Formula; Symmetry; System; Functional; Result
cesium hexafluorosilicate; Fm-3m; (110) slab, 9.4 Å slab; r²SCAN; "average nearest-neighbour interatomic distance 2.005 angstrom; film thickness (nucleus to nucleus) 8.478 angstrom; shortest interatomic distance 1.678 angstrom"
ruthenium nickel silicide (Ru2NiSi6); Immm; (100) slab, 3.9 Å slab; GGA-PBE; "average nearest-neighbour interatomic distance 2.331 angstrom; film thickness (nucleus to nucleus) 2.261 angstrom; shortest interatomic distance 2.297 angstrom"
Na2LiRh3O6; C2/m; (010) surface, 14.1 Å film; r²SCAN; "average nearest-neighbour interatomic distance 2.079 angstrom; film thickness (nucleus to nucleus) 12.62 angstrom; shortest interatomic distance 1.971 angstrom"
GaAlP2; P3m1; (11-20) surface, 3.8 Å film; r²SCAN; "average nearest-neighbour interatomic distance 2.282 angstrom; film thickness (nucleus to nucleus) 2.257 angstrom; shortest interatomic distance 2.277 angstrom"
scandium oxide; R-3c; (0001) slab, 4.7 Å slab; GGA-PBEsol; "average nearest-neighbour interatomic distance 1.942 angstrom; film thickness (nucleus to nucleus) 3.389 angstrom; shortest interatomic distance 1.905 angstrom"
ordered In0.5Ga0.5As0.5Sb0.5; Pmm2; (100) slab, 10.9 Å slab; GGA-PBE; "average nearest-neighbour interatomic distance 2.616 angstrom; film thickness (nucleus to nucleus) 9.550 angstrom; shortest interatomic distance 2.476 angstrom"
MgCdO2; P4/mmm; (110) surface, 4.6 Å film; GGA-PBE; "average nearest-neighbour interatomic distance 2.162 angstrom; film thickness (nucleus to nucleus) 2.481 angstrom; shortest interatomic distance 2.039 angstrom"
α-cristobalite GeO2; P41212; (100) surface, 7.4 Å film; GGA-PBEsol; "average nearest-neighbour interatomic distance 1.765 angstrom; film thickness (nucleus to nucleus) 4.925 angstrom; shortest interatomic distance 1.755 angstrom"
silver chloride; -; slab model of the (001) surface, about 11 Å thick, with copper in place of the outermost silver; GGA-PBEsol; "average nearest-neighbour interatomic distance 2.450 angstrom; height difference Δz between the highest and lowest atoms 8.074 angstrom; distance from a substituted site to the nearest host atom in the film 2.297 angstrom"
cubic cadmium fluoride; -; (111) slab, 9.5 Å slab; GGA-PBE; "average nearest-neighbour interatomic distance 2.379 angstrom; film thickness (nucleus to nucleus) 7.975 angstrom; shortest interatomic distance 2.378 angstrom"
Ga2AlSbAs2; Imm2; (010) slab, 12.5 Å slab; GGA-PBE; "average nearest-neighbour interatomic distance 2.520 angstrom; film thickness (nucleus to nucleus) 10.93 angstrom; shortest interatomic distance 2.491 angstrom"
1T-FeCl2; P-3m1; sheet, 2 layers; rev-vdW-DF2; "average nearest-neighbour interatomic distance 2.449 angstrom; height difference Δz between the highest and lowest atoms 8.703 angstrom; avg. interlayer spacing 5.879 angstrom"
Ga3SbS4; I4/mmm; (100) surface, 13.5 Å film; GGA-PBEsol; "average nearest-neighbour interatomic distance 2.580 angstrom; film thickness (nucleus to nucleus) 10.92 angstrom; shortest interatomic distance 2.527 angstrom"
alpha-GeSe; Pnma; sheet, 2 layers; rev-vdW-DF2; "average nearest-neighbour interatomic distance 2.553 angstrom; height difference Δz between the highest and lowest atoms 8.125 angstrom; avg. interlayer spacing 5.549 angstrom"
ordered Cd0.5Hg0.5Se; P3m1; (11-20) slab, 8.7 Å slab; GGA-PBEsol; "average nearest-neighbour interatomic distance 2.592 angstrom; film thickness (nucleus to nucleus) 6.892 angstrom; shortest interatomic distance 2.565 angstrom"
HfO2; Pca21; (100) surface, 10.5 Å film; GGA-PBE; "average nearest-neighbour interatomic distance 2.023 angstrom; film thickness (nucleus to nucleus) 10.30 angstrom; shortest interatomic distance 1.978 angstrom"
TaSi3C2Ge2; P3m1; (11-20) surface, 5.1 Å film; GGA-PBEsol; "average nearest-neighbour interatomic distance 1.999 angstrom; film thickness (nucleus to nucleus) 4.649 angstrom; shortest interatomic distance 1.774 angstrom"
hafnium silicon telluride; P4/nmm; (100) slab, 7.3 Å slab; GGA-PBE; "average nearest-neighbour interatomic distance 2.658 angstrom; film thickness (nucleus to nucleus) 5.731 angstrom; shortest interatomic distance 2.481 angstrom"
Si2CGe; Cm; (010) surface, 5.1 Å film; GGA-PBEsol; "average nearest-neighbour interatomic distance 1.997 angstrom; film thickness (nucleus to nucleus) 4.575 angstrom; shortest interatomic distance 1.794 angstrom"
vanadium disilicide; -; slab model of the (001) surface, about 10 Å thick, with niobium in place of the outermost vanadium; DFT-LDA; "average nearest-neighbour interatomic distance 2.472 angstrom; height difference Δz between the highest and lowest atoms 8.461 angstrom; distance from a substituted site to the nearest host atom in the film 2.519 angstrom"
GeSiCSn; P3m1; (11-20) slab, 5.6 Å slab; GGA-PBE; "average nearest-neighbour interatomic distance 2.062 angstrom; film thickness (nucleus to nucleus) 4.721 angstrom; shortest interatomic distance 1.776 angstrom"
ordered W0.5Mo0.5Se1.5Te0.25S0.25; -; freestanding sheet; GGA-PBE; "average nearest-neighbour interatomic distance 2.514 angstrom; height difference Δz between the highest and lowest atoms 3.615 angstrom; unit-cell parameter a 6.647 angstrom; b-axis length 11.53 angstrom; mean nearest-neighbour (NN) distance of tellurium for a coordination number of 3 2.720 angstrom; mean nearest-neighbour (NN) distance of sulfur for a coordination number of 3 2.414 angstrom"
Cd2ZnS2Se; Imm2; (010) slab, 18.2 Å slab; GGA-PBEsol; "average nearest-neighbour interatomic distance 2.400 angstrom; film thickness (nucleus to nucleus) 16.35 angstrom; shortest interatomic distance 2.292 angstrom"
manganese zinc selenide (MnZnSe2); P3m1; (11-20) slab, 6.1 Å slab; GGA-PBEsol; "average nearest-neighbour interatomic distance 2.416 angstrom; film thickness (nucleus to nucleus) 4.392 angstrom; shortest interatomic distance 2.366 angstrom"